Calculated properties

| Compound | Symmetry | Case | Method | Remark | Result | measured |
|---|---|---|---|---|---|---|
| TlLi2AsI6 | No. 148 | - | optB88-vdW | - | bulk elastic modulus 14 GPa | - |
| CsCl2 | C2/m | - | PBEsol+D3(BJ) | without LO-TO splitting | highest phonon wavenumber at q = 0 (without LO–TO splitting) 349 cm⁻¹ | - |
| RuNb2Ti2 | No. 166 | - | WC | - | formation energy from the elements -0.2 eV/atom | - |
| Al3Sc4N7 | No. 166 | - | PBEsol | - | Voigt–Reuss–Hill shear modulus 166.2 GPa; Young's modulus (Voigt–Reuss–Hill average) 401.3 GPa; elastic tensor component C11 457.2 GPa; elastic tensor component C12 127.8 GPa; elastic tensor component C13 91.61 GPa; elastic tensor component C33 516.8 GPa | - |
| Rh4Ga3Ge | P4/mmm | - | r²SCAN | without LO-TO splitting | highest phonon wavenumber at q = 0 (without LO–TO splitting) 237 cm⁻¹ | - |
| Tl3Y3S3TeSe2 | No. 8 | - | PBEsol | - | static relative permittivity 24 | - |
| zincblende mercury(II) sulfide | - | biaxially strained by +2% in the (001) plane | r²SCAN | - | density 7.364 g/cc; average nearest-neighbor distance 2.575 angstrom; shortest Hg nearest-neighbour distance 2.575 angstrom; longest center-to-vertex distance in the Hg coordination polyhedron 2.575 angstrom; strain perpendicular to the (001) plane -3.201 % | unstrained HgS (β, F-43m): density 7730 kg/m³ (298 K) |
| FeBiB2O6 | No. 148 | - | r²SCAN-L | not the ground state; doubtful | electron effective mass m* 2.56 m_e | - |